Calculated properties

DD-PBE0 on HSE06 geometries gives the (O_C–Vac_C) defect complex in diamond (C) (charge +1, spin 1/2, about Cs symmetry, nucleus: C with 4 C at 1.53 to 1.55 Å, 2.42 Å from the atom with the most spin, mean of 2 alike, the lower in isotropic coupling's size of 2 such) (remark: may be spin-contaminated) an A_iso(¹³C) of 27.8 MHz, an anisotropic ¹³C HFC A_aniso (A∥ = A_iso + 2A_aniso) of 4.44 MHz and an integrated spin magnetization in the atom's Voronoi volume of 0.034 electrons. r2SCAN ΔSCF on r2SCAN+rVV10 geometries gives a C atom (in C5H12CuNO; bonded to H, O and 2 C) of the adsorbed product of the step O-H* + Cu(dmap)2 → O-Cu(dmap)* + Hdmap (dmap = 1-dimethylamino-2-propoxo) on α-cristobalite SiO2(101) with 4.9 Q³ silanols/nm² (0.61 nm⁻² coverage) (remark: not checked against measurements; the product may have lower forms) a C 1s binding energy shift relative to C bonded to 4 H in gas-phase CH4 of 1.55 eV, a C 1s XPS shift due to initial-state effects, relative to C with 4 bonded H neighbors in CH4 vapor of 3.19 eV and a final-state component ΔE_final of the C 1s shift from C bonded to 4 H in CH4 gas of -1.64 eV.